{"compound": "tetraberyllium boride", "space_group": "P4/nmm, tetragonal", "measured": "a = 3.365, c = 7.05 Å (tetragonal)", "method": "optB86b-vdW", "lattice constant a [Å]": 3.344, "lattice constant c [Å]": 7.011}